Simulation summary

With r2SCAN, we obtain for a Zn atom (bonded to 4 O; 2.40 Å from the defect) at interstitial H (charge -1; as a hydroxyl; nearest metals Zn at 2.4 Å, Zn at 2.4 Å, Zn at 2.5 Å, In at 2.7 Å and Ga at 2.8 Å) in amorphous InGaZnO4 (remark: such values missed their lab check; a learned potential made the glass; metals trap two of the electrons, and in HSE06 such forms are almost never as stable as charge +1; includes a lasting rearrangement of the glass) a ⁶⁷Zn quadrupolar coupling constant C_Q of -28.7 MHz and an electric field gradient asymmetry parameter of 0.54.
Calculations on an O atom (in C7H19HfN2O; bonded to C and Hf; accepting an H bond from O) of the adsorbed product of the step O-Hf(NEtMe)3* + MeOH → O-Hf(NEtMe)2(OMe)* + HNEtMe (earlier: Hf(NEtMe)4 binds at O-H and loses NEtMe as HNEtMe) on silanol-terminated SiO2 (α-cristobalite, (101) face) with 4.9 single ≡Si–OH sites per nm² (at a coverage of 0.61/nm²) with r²SCAN+rVV10 (remark: the product may have lower forms) yield an interatomic distance between bonded O and C atoms of 1.41 Å, an interatomic distance between bonded O and Hf atoms of 1.99 Å, a H-to-acceptor distance in the hydrogen bond received from oxygen of 1.65 Å and a height relative to the topmost heavy atom of the surface before adsorption of 1.3 Å.